At the a photodiode's simulation (drift-diffusion, with HSE06's gap and AMSET on r2SCAN's bands) level, Tl2ZnSnTe4 [I-42m, no. 121] shows a PD bandwidth of 6.44 GHz, a bandwidth-efficiency product of 6.44 GHz, a saturation photocurrent per unit area of 823.8 A/cm² and a photodiode quantum efficiency (QE) at 530 nm of 100 %. At the DD-r2SCANH with spin-orbit coupling level, Cd3BeTe4 [I-42m] shows a DD-r²SCANH Eg(min. direct) − Eg(fundamental) of 0.00 eV. When PbPr2Se4 (cubic, I-43d) is measured, the density is 7.3531 g/cm³ (X-ray density). According to hybrid DFT (HSE06), PbPr2Se4 [I-42d, no. 122] has a theoretical density of 7.20 g/cm3 and an E_compound − E_competing phases of 27 meV atom⁻¹. At the G0W0@r2SCAN (with r2SCAN's spin-orbit coupling added) level, ordered Mg0.5Hg0.5SnP2 [I-4, no. 82] shows a computed direct bandgap Eg,dir (G0W0 with SOC) of 1.30 eV and a computed G₀W₀+SOC gap difference Eg(direct) − Eg(fundamental) of 0.00 eV. At the DFT (r2SCAN) level, Li2ZrTeO6 [R3, no. 146] shows a shear elastic modulus of 97 GPa and a Young modulus of 235 GPa. At the r2SCAN+rVV10 level, Ca2Ni2Cu [Immm, no. 71] shows a theoretical density of 4.83 g/cm3, an E_compound − E_competing phases of 17 meV atom⁻¹, a cohesive energy per atom of 3.76 eV per atom and a D(EF) of 0.45 per eV per atom. According to fully quasi-harmonic phonons in HSE06 (with r2SCAN's k-mesh correction), cubic Laves phase LaAl2 has an αV/3 (300 K, full QHA, HSE06) of 12.2 ×10⁻⁶ K⁻¹. According to DFT (r2SCAN), Zn2OS [I-42d, no. 122] has a theoretical density of 4.88 g/cm3, an E_compound − E_competing phases of 65 meV atom⁻¹ and a cohesive energy per atom of 3.43 eV per atom. According to DFT (r2SCAN), Co3Si [P63/mmc] has a bulk modulus B of 216 GPa. At the r2SCAN+U, quasi-harmonic to first order level, Mn5O8 [C2/m] shows an average linear thermal expansion coefficient at 300 K (r2SCAN+U) of 7.1 ×10⁻⁶ K⁻¹, a mean αL (r²SCAN+U, 300–1000 K) of 8.6 ×10⁻⁶ K⁻¹, a r2SCAN+U Grüneisen parameter γ at 300 K of 1.11 and an isochoric thermal pressure coefficient γV at 300 K from r2SCAN with a Hubbard U correction of 3.16 MPa/K. According to r2SCANh, BaGa2O4 [P6_3, no. 173] has a computed band gap Eg of 4.65 eV. According to DFT (r2SCAN), Zn2TaN3 [Cmc2_1, no. 36] has a theoretical density of 7.78 g/cm3, an E_compound − E_competing phases of -107 meV atom⁻¹ and a cohesive energy per atom of 4.90 eV per atom. According to r2SCAN+U, Bi4Zn3Ni3O16 [P2_1/c, no. 14] has a heat of formation of -1.14 eV per atom. At the DFT (r2SCAN) level, Mn3Co4Si [R-3m, no. 166] shows a maximum local moment m_max of 3.12 Bohr magnetons, a volume magnetization μ0M of 1.70 T, an absolute DOS spin polarization at EF of 100 % and a ferromagnetic stabilization energy relative to the lowest competing magnetic order of 23 meV per magnetic atom. At the DFT (r2SCAN) level, Hf3Os [I-42m] shows a net magnetization of 0.00 μ_B/atom. At the DFT (r2SCAN) level, Lu3SeS2 [P-3m1] shows a phonon-limited resistivity at 300 K along the most conductive direction (r2SCAN) of 49.48 μΩ cm, a resistivity anisotropy ρ_max/ρ_min (r2SCAN) of 1.10, an electrical resistivity due to phonon scattering at 77 K, calculated with Ziman's formula and the r2SCAN functional of 11.17 μΩ cm, a phonon-limited temperature coefficient of resistivity α (r2SCAN, 300 K) of 0.345 % per K, an electron transport lifetime τtr at 300 K (Drude model, r2SCAN) of 3.2 fs and a r2SCAN plasma frequency of 5.44 eV. According to DFT (PBEsol), Sc4SbTe3 [Cmmm, no. 65] has a net magnetization of 0.00 μ_B/atom. According to r2SCAN+U, PbCr2SeO8 [Cmmm, no. 65] (remark: without scattering by spins) has a lattice thermal conductivity along the a axis at 300 K from the Boltzmann transport equation with r2SCAN+U of 14.77 W/m·K, a lattice thermal conductivity along the b axis at 300 K (BTE, r2SCAN+U) of 11.79 W/m·K, a c-axis lattice thermal conductivity at 300 K from the Boltzmann transport equation with r2SCAN+U of 17.82 W/m·K, a lattice thermal conductivity along the most conductive direction at 300 K (BTE, r2SCAN+U) of 17.82 W/m·K and a directionally averaged isotopically pure lattice thermal conductivity κ_lat at 300 K from the Boltzmann transport equation with r²SCAN+U of 14.90 W/m·K. At the r2SCAN, with independent particles level, YZnSi [P6_3/mmc, no. 194] shows an extinction coefficient k of the film at 248 nm of 2.49 and a real part of the film's complex refractive index at 248 nm of 2.06. At the DFT (r2SCAN) level, Sc8CoCu2 [C2/m, no. 12] shows a bulk modulus B of 71 GPa. According to hybrid DFT (HSE06), Sr4AsI5 [C2/m] has a computed band gap Eg of 2.71 eV. According to PBEsol, with the gap widened to HSE06's, I-Cu2WS4 has a high-frequency dielectric constant with the band gap corrected to the HSE06 value of 6.1 and a static relative permittivity εr with the bandgap opened to match HSE06 of 6.5. At the DFT (r2SCAN) level, FeSiB [C2/m] shows an inverse absorption coefficient α⁻¹ at 30.4 nm from time-dependent density functional theory of 38.8 nm, an inverse absorption coefficient α⁻¹ at 58.4 nm from time-dependent density functional theory of 9.0 nm, a TDDFT reflectance at 30.4 nm of 0.70 % and a TDDFT reflectance at 58.4 nm of 31.5 %. At the DFT (r2SCAN) level, eta-Mo6Fe6C shows a maximum local moment m_max of 2.65 Bohr magnetons, a volume magnetization μ0M of 0.95 T, an absolute DOS spin polarization at EF of 1 % and a ferromagnetic stabilization energy relative to the lowest competing magnetic order of 114 meV per magnetic atom. According to r2SCAN+rVV10, AgCd2InS4 [Pmn2_1, no. 31] (temperature: 300) has a lattice thermal conductivity along [001] at 300 K obtained by solving the BTE with r2SCAN force constants of 1.95 W/m·K. According to Meep, on r2SCAN+rVV10 with the gap of HSE06, V2Si2O7 [P-1, no. 2] has a WGP ER (λ = 193 nm) of 5.8 dB and a TM transmittance of the wire-grid polarizer at 193 nm of 69 %. At the anisotropic Eliashberg theory in r2SCAN level, Sc3Zn3N [Fd-3m, no. 227] shows a r2SCAN superconducting critical temperature from the anisotropic Eliashberg equations with any spin–orbit coupling (SOC) correction applied of 0.1 K. According to r2SCAN, with independent particles, Ti3IrO [Cmcm, no. 63] has an extinction coefficient k of the film at 193 nm of 2.20, a real part of the film's complex refractive index at 193 nm of 1.21 and a thickness for OD 3 at 193 nm of 50 nm. According to DFT (PBEsol), the (31-1) face of Ta2Cr2C3 [C2/m, no. 12] (nonmagnetic calculation) has an E_surf of 2.23 J m⁻². At the hybrid DFT (HSE06) level, PbPdBr6 [C2/c, no. 15] shows a computed Eg (direct) of 1.82 eV and a computed band gap in the presence of spin-orbit coupling of 1.62 eV. According to DFT (r2SCAN), ZnBeSe2 [P-4m2] has a heat of formation of -0.87 eV per atom. At the DFT (r2SCAN) level, LaAu2Zn3 [P6/mmm] shows a heat of formation of -0.54 eV per atom.